Calculated properties

crystal & space group & system & method & remark & result \\
\hline
beta-Ga₂O₃ & No. 12 & oxygen vacancy adjacent to sulfur substituting for oxygen (V_O–S_O), 3-fold Ga-coordinated O site (mean distance 1.91 Å) and 4-fold Ga-coordinated O site (mean distance 2.01 Å), total magnetic moment 0 μB for q = +2 and 1 μB for q = +1, metastable configuration for q = +1 & HSE06 + one-dimensional multiphonon theory & one charge is never the lowest (negative U); from an extrapolated curve; such values missed their lab check badly, and real capture can be far faster & electron capture cross section by direct multiphonon emission at 150 K for the defect in charge state +2 9.3e-15 cm² \\
monoclinic HfO₂ & No. 14 & iridium interstitial (Irᵢ), overall spin moment 0 μB when the defect charge is +1, 1 μB when it is 0 & HSE06 + one-dimensional multiphonon theory & one charge is never the lowest (negative U); the carrier changes its orbital on the way; from an extrapolated curve; such values missed their lab check badly, and real capture can be far faster & electron capture cross section by direct multiphonon emission at 150 K for the defect in charge state +1 1.8e-15 cm² \\